Simulation summary

SnAgSeI in #156 was studied in HSE06 with spin-orbit coupling, where its direct–fundamental bandgap difference ΔE_g in HSE06 with SOC equals 0.40 eV and its valley splitting at the valence band maximum (HSE06) equals 45 meV.

Bi₂BrF₅ in #6 was studied in HSE06 with spin-orbit coupling, where its direct–fundamental bandgap difference ΔE_g in HSE06 with SOC equals 0.10 eV and its valley splitting at the valence band maximum (HSE06) equals 226 meV.